{"formula": "rutile magnesium fluoride", "sg": "No. 136", "case": "Ni(i)", "xc": "DFT-r2SCAN", "remark": "a lower state may be missing", "m_loc(Ni), q = +1, PAW-sphere projection [μB]": 0.95, "m_loc(Ni), q = -1, PAW-sphere projection [μB]": 0.80}